Computed values

formula; space group; method; result
La7ReBr12; R-3, rhombohedral; r2SCAN+rVV10; "Br 4p PDOS per atom integrated over occupied states 5.3; mean energy of the filled bromine 4p states measured from the Fermi level -5.21 eV"
Bi7ScTi6O24; P1; r2SCAN; "Bi 6s PDOS per atom integrated over occupied states 1.8; VBM-referenced center of mass of the occupied Bi 6s partial DOS -8.20 eV; Bi 6p PDOS per atom integrated over occupied states 1.3; VBM-referenced center of mass of the occupied Bi 6p partial DOS -3.89 eV; Sc 3d PDOS per atom integrated over occupied states 1.1; VBM-referenced center of mass of the occupied Sc 3d partial DOS -2.98 eV"
Ca4Ru2O9; P21/c, monoclinic; r2SCAN; "Ru 4d PDOS per atom integrated over occupied states 5.6; VBM-referenced center of mass of the occupied Ru 4d partial DOS -4.25 eV; O 2p PDOS per atom integrated over occupied states 5.1; VBM-referenced center of mass of the occupied O 2p partial DOS -2.75 eV"
Ga2Al2As2O9; Pbam, orthorhombic; r2SCAN; "As 4s PDOS per atom integrated over occupied states 1.4; VBM-referenced center of mass of the occupied As 4s partial DOS -6.93 eV; As 4p PDOS per atom integrated over occupied states 1.7; VBM-referenced center of mass of the occupied As 4p partial DOS -3.83 eV; O 2p PDOS per atom integrated over occupied states 5.0; VBM-referenced center of mass of the occupied O 2p partial DOS -3.14 eV"
Ca3YMn3O3(BO3)4; Pm, monoclinic; r2SCAN+U; "Y 4d PDOS per atom integrated over occupied states 1.1; VBM-referenced center of mass of the occupied Y 4d partial DOS -4.31 eV; Mn 3d PDOS per atom integrated over occupied states 4.9; VBM-referenced center of mass of the occupied Mn 3d partial DOS -3.82 eV; B 2p PDOS per atom integrated over occupied states 1.0; VBM-referenced center of mass of the occupied B 2p partial DOS -5.60 eV"
Sr4MgPd; C2/c, monoclinic; r2SCAN; "Pd 4d PDOS per atom integrated over occupied states 9.7; mean energy of the filled palladium 4d states measured from the Fermi level -2.82 eV"
Sb6O7(SO4)2; Ccc2, orthorhombic; r2SCAN; "S 3p PDOS per atom integrated over occupied states 1.2; VBM-referenced center of mass of the occupied S 3p partial DOS -6.37 eV"
Ba2Pt6GeSb; R-3m, rhombohedral; r2SCAN; "Ba 5p PDOS per atom integrated over occupied states 6.0; mean energy of the filled barium 5p states measured from the Fermi level -13.63 eV; Pt 5d PDOS per atom integrated over occupied states 9.2; mean energy of the filled platinum 5d states measured from the Fermi level -3.10 eV; Ge 4s PDOS per atom integrated over occupied states 1.4; mean energy of the filled germanium 4s states measured from the Fermi level -10.01 eV"
TlPd2Se3; P-3m1, trigonal; r2SCAN; "Tl 6s PDOS per atom integrated over occupied states 1.8; VBM-referenced center of mass of the occupied Tl 6s partial DOS -5.24 eV; Tl 6p PDOS per atom integrated over occupied states 1.1; Pd 4d PDOS per atom integrated over occupied states 8.9; VBM-referenced center of mass of the occupied Pd 4d partial DOS -3.32 eV; Se 4p PDOS per atom integrated over occupied states 4.3"
GaBi; Cmcm, orthorhombic; r2SCAN+rVV10; "Bi 6p PDOS per atom integrated over occupied states 3.0; mean energy of the filled bismuth 6p states measured from the Fermi level -2.76 eV"
BaAg2Te2; I4/mmm; r2SCAN+rVV10; "Te 5p PDOS per atom integrated over occupied states 5.1; VBM-referenced center of mass of the occupied Te 5p partial DOS -2.39 eV"
Ca3Pd7Ge4; C2/m, monoclinic; r2SCAN; "Pd 4d PDOS per atom integrated over occupied states 9.4; mean energy of the filled palladium 4d states measured from the Fermi level -3.34 eV; Ge 4s PDOS per atom integrated over occupied states 1.5; mean energy of the filled germanium 4s states measured from the Fermi level -9.00 eV; Ge 4p PDOS per atom integrated over occupied states 3.1; mean energy of the filled germanium 4p states measured from the Fermi level -3.32 eV"